Computed values

DFT-HSE06 gives C13H12BF2N3 (P-1) a theoretical VBM–CBM gap of 2.56 eV.

r2SCAN+rVV10 predicts that KIn5Se8 (C2/m) has a theoretical VBM–CBM gap of 1.12 eV.

DFT-r2SCAN gives Sc6NbIn5 (Cmmm) a theoretical VBM–CBM gap of 0.00 eV.

DFT-HSE06 gives C14H14IN3O3S (P-1) a theoretical VBM–CBM gap of 3.60 eV.